DFT results

[r2SCAN shifted to the HSE06 gap] Er5(BO3)2F9 (space group C2/c) (remark: 4f levels left out): energy at which direct absorption first reaches 1 per micrometre = 8.50 eV, calculated absorption edge offset above Eg = 0.42 eV, energy at which direct absorption first reaches 10 per micrometre = 8.80 eV, 589 nm absorption coefficient due to k-conserving transitions = 0.00 per μm, ideal PCE at 0.5 μm absorber thickness (direct transitions only) = 0.0 %